Calculated properties

Within DFT-PBEsol, a neutral arsenic vacancy (V_As) (site 1 of 6) in Al7As6Sb (space group R3m) (42 atoms per supercell, pure elements as reference) is found to have a formation energy of 3.71 eV.
Within MS0, a neutral Nb vacancy in Nb2Rh3Zn (space group P4/mmm) (24-atom cell, from the pure elements) (remark: doubtful: it includes the strain energy of another functional's geometry) is found to have a formation energy of 2.39 eV.
Within PET-OMat-S (machine-learned potential), a neutral titanium vacancy (V_Ti) in Ti2WTa2C5 (space group R-3m) (40 atoms per supercell, pure elements as reference) is found to have a formation energy of 5.16 eV.
Within PBEsol+D3(BJ), a neutral strontium vacancy (V_Sr) in Sr2Ag4ZnAl3 (space group P-4m2) (40 atoms per supercell, pure elements as reference) (remark: doubtful: it includes the strain energy of another functional's geometry) is found to have a formation energy of 3.96 eV.
Within DFT-PBEsol, a neutral antimony vacancy (V_Sb) in Ra2MgSb2 (space group Ibam) (30 atoms per supercell, pure elements as reference) is found to have a formation energy of 3.02 eV.
Within DFT-PBEsol, a neutral germanium vacancy (V_Ge) (site 1 of 3) in SiGe (space group P63mc) (36-atom simulation cell, Ge-rich chemical potentials) (remark: doubtful) is found to have a formation energy of 2.97 eV.
Within DFT-PBEsol, a neutral zinc vacancy (V_Zn) (site 6 of 6) in Zn6S2SeTe3 (space group Cm) (36 atoms per supercell, pure elements as reference) is found to have a formation energy of 2.01 eV.
A neutral copper vacancy (V_Cu) in Cs2RbK2CuSb2 (space group R-3m) (32 atoms per supercell, pure elements as reference) was studied in PET-OMat-S (machine-learned potential), where its formation energy equals 0.42 eV.
A neutral silver vacancy (V_Ag) in BaMgAgGa (space group R3m) (32 atoms per supercell, pure elements as reference) was studied in DFT-PBEsol, where its formation energy equals 0.66 eV.
A neutral arsenic vacancy (V_As) in ScAsSe (space group I4/mmm) (30 atoms per supercell, pure elements as reference) was studied in DFT (LDA) (remark: doubtful: it includes the strain energy of another functional's geometry), where its formation energy equals 1.02 eV.
A neutral N interstitial in Sr3MnN3 (space group Cmcm) (28-atom cell, from the pure elements) was studied in DFT (r2SCAN), where its formation energy equals 0.40 eV.
A neutral interstitial lithium atom (Li_i) in SrPb2O2Cl2 (space group C2/m) (28 atoms per supercell, pure elements as reference) was studied in mBEEF (remark: doubtful: it includes the strain energy of another functional's geometry), where its formation energy equals -0.24 eV.
Within DFT-PBEsol, a neutral As vacancy (site 2 of 6) in GaAlAs2 (space group P3m1) (36-atom cell, from the pure elements) (remark: doubtful) is found to have a formation energy of 3.10 eV.
A neutral aluminum vacancy (V_Al) (11-fold site) in HfCoAl5 (space group P4/mmm) (28 atoms per supercell, pure elements as reference) was studied in DFT (r2SCAN), where its formation energy equals 2.06 eV.
A neutral P interstitial in Y2RuNi3P4 (space group P-4m2) (30-atom cell, from the pure elements) was studied in r²SCAN+rVV10 (remark: doubtful: it includes the strain energy of another functional's geometry), where its formation energy equals 2.99 eV.
A neutral barium antisite on the strontium site (Ba_Sr) (site 2 of 2) in BaSr3S4 (space group Cmmm) (48 atoms per supercell, pure elements as reference) was studied in DFT (r2SCAN), where its formation energy equals 0.10 eV.
Within r²SCAN+D3(BJ), a neutral indium vacancy (V_In) (next to 1 Ga, 4 In and 7 Mg) in Mg4In5Ga (space group P-1) (30 atoms per supercell, pure elements as reference) (remark: doubtful: it includes the strain energy of another functional's geometry) is found to have a formation energy of 0.81 eV.
A neutral nitrogen vacancy (V_N) (next to 3 Hf and 3 Y) in Y2HfN3 (space group P-3m1) (24 atoms per supercell, pure elements as reference) was studied in r²SCAN+rVV10+SOC, where its formation energy equals 4.67 eV.
Within DFT (r2SCAN), a neutral N interstitial in InGa6AlN8 (space group F-43m) (32-atom cell, from the pure elements) is found to have a formation energy of 4.11 eV.
A neutral gallium antisite on the aluminum site (Ga_Al) in CaGa3Al (space group I4mm) (25 atoms per supercell, pure elements as reference) was studied in DFT (LDA) (remark: doubtful: it includes the strain energy of another functional's geometry), where its formation energy equals -0.19 eV.
Within r²SCAN+D3(BJ)+SOC, a neutral tungsten vacancy (Vac_W) in VWIr2 (space group P4/mmm) (32 atoms per supercell, pure elements as reference) (remark: doubtful: it includes the strain energy of another functional's geometry) is found to have a formation energy of 3.01 eV.
A neutral copper vacancy (V_Cu) (6-fold site) in copper iron selenide (space group P-42m) (32 atoms per supercell, pure elements as reference) was studied in DFT-PBEsol, where its formation energy equals 0.49 eV.
Within DFT (r2SCAN), a neutral silicon vacancy (V_Si) (next to 1 C) in SnSi3C (space group C2/m) (30 atoms per supercell, pure elements as reference) is found to have a formation energy of -0.40 eV.
A neutral antimony vacancy (V_Sb) (site 4 of 4) in Bi2Sb4Te9 (space group P3m1) (45 atoms per supercell, pure elements as reference) was studied in r²SCAN+D3(BJ), where its formation energy equals 1.76 eV.
Within r²SCAN+SOC, a neutral platinum vacancy (V_Pt) in Pt2Pd4B (space group Fddd) (28 atoms per supercell, pure elements as reference) (remark: doubtful: it includes the strain energy of another functional's geometry) is found to have a formation energy of 1.27 eV.
Within BEEF-vdW, a neutral tungsten vacancy (V_W) (5-fold site) in Ta2W2S7Te (space group P1) (24 atoms per supercell, pure elements as reference) (remark: doubtful: it includes the strain energy of another functional's geometry) is found to have a formation energy of 3.22 eV.
Within SCAN, a neutral native silver interstitial (Ag_i) in Au2Ag (space group I41/amd) (24-atom simulation cell, Ag-rich chemical potentials) (remark: doubtful: it includes the strain energy of another functional's geometry) is found to have a formation energy of 3.32 eV.
Within r²SCAN+SOC, a neutral tantalum antisite on the titanium site (Ta_Ti) in TiTaMoRu (space group F-43m) (32 atoms per supercell, pure elements as reference) is found to have a formation energy of 0.00 eV.
Within PET-OMAD-S (machine-learned potential), a neutral gallium vacancy (V_Ga) in TlSe-type InGaSe2 (32 atoms per supercell, pure elements as reference) is found to have a formation energy of 2.22 eV.
A neutral ruthenium vacancy (V_Ru) in LaRuGe (space group P4/nmm) (24 atoms per supercell, pure elements as reference) was studied in DFT-PBEsol, where its formation energy equals 1.48 eV.
A neutral nitrogen vacancy (V_N) (site 1 of 3) in ZrNb2N3 (space group P-6m2) (48 atoms per supercell, pure elements as reference) was studied in DFT-PBEsol, where its formation energy equals 3.39 eV.
A neutral iridium vacancy (V_Ir) in IrB3 (space group P63/mmc) (32-atom simulation cell, Ir-rich chemical potentials) was studied in optB88-vdW (remark: doubtful: it includes the strain energy of another functional's geometry), where its formation energy equals -0.04 eV.